The reaction N-H* + HfCp2Cl2 → N-Hf(C5H5)Cl2* + CpH (with that N pulled off the surface, so that the unit has no bond to the surface; HfCp2Cl2 = dichlorobis(cyclopentadienyl)hafnium) on AlN(0001) with every outermost Al atom capped, 75% by NH$_{2}$ and 25% by NH$_{3}$ (lateral cell area: 1.00 nm²) was studied in ωB97M-V//r²SCAN+rVV10 (remark: not checked against measurements; a product has no bond to the surface, and might desorb; the polar slab has an unscreened field), where its reaction energy from the separated reactants to the adsorbed products equals 1.44 eV, its overall energy change of reaction from isolated reactants to isolated products equals 1.91 eV and its energy required to desorb the gaseous product equals 0.46 eV. the reaction CHNH* → CNH* + H* on Si-terminated MnP-type RhSi(011) (axes b < a < c) was studied in rev-vdW-DF2 (remark: not checked against measurements), where its energy of reaction with all species adsorbed separately equals 0.64 eV. Within rev-vdW-DF2, the reaction Ni(tmeda)Cl2* + Al(N(CH3)2)2* → Ni(tmeda)Cl* + Al(N(CH3)2)2Cl* on Al/Ni-terminated NiAl(110) (tmeda: tetramethylethylenediamine) (remark: this method puts whole depositions too far uphill) is found to have an energy of reaction with all species adsorbed separately of -1.71 eV. The reaction Sc (adatom) + Ga (top layer) → Sc (top layer) + Ga (adatom) (an adatom's exchange into the top layer) on adsorbate-free GaN(11$\bar{2}$0) (1.14 nm² slab cell) was studied in HSE06-D3(BJ)//r²SCAN+rVV10 (remark: not checked against measurements), where its energy change of the reaction equals -1.93 eV and its reaction energy for forming the product at the most favorable site found equals -2.09 eV.